Compound  Space group  Case  Method  Remark  Mean phonon-defect scattering rate from the force-constant change alone (2 THz) [ns⁻¹]  Mean phonon-defect scattering rate from the force-constant change alone (3 THz) [ns⁻¹]  Mean phonon-defect scattering rate from the force-constant change alone (4 THz) [ns⁻¹]  Mean phonon-defect scattering rate from the force-constant change alone (6 THz) [ns⁻¹]  Mean phonon-defect scattering rate from the force-constant change alone (8 THz) [ns⁻¹]  Mean phonon-defect scattering rate from the force-constant change alone (12 THz) [ns⁻¹]
4H-silicon carbide  -  Pt_Si defect, polytype 4H, site Si_h, q = +2, N_def = 1E20 cm^-3, carrier scattering excluded  PBEsol (partly with r²SCAN force constants) + T-matrix and Boltzmann transport  the same calculation in r2SCAN missed its lab check on dopants that give free carriers; the defect's scattering is probably a little low; from a small supercell, whose images affect the defect strongly  0.11  0.59  2.0  22  120  71
wurtzite aluminum nitride  P63mc  vanadium dopant on an Al site, defect conc. 1E20/cm³, zero charge, 2 unpaired e⁻  r²SCAN + T-matrix and Boltzmann transport  this method missed its lab check; leaves out scattering by the defect's spin or reorientation  0.20  1.1  4.7  74  47  20